At the r2SCAN+rVV10 level, orthorhombic SnS [Cmc21] shows a valence-band-edge weight projected onto tin s orbitals of 32 %.
At the r2SCAN+rVV10 level, tetragonal Sn3Na2Br8 [P-4m2] shows a valence-band-edge weight projected onto tin s orbitals of 34 %.
At the r2SCAN+rVV10 level, SnBr2 [P63/m] shows a valence-band-edge weight projected onto tin s orbitals of 25 %.
At the r²SCAN level, monoclinic SnSi2O5 [C2/c] shows a valence-band-edge weight projected onto tin s orbitals of 40 %.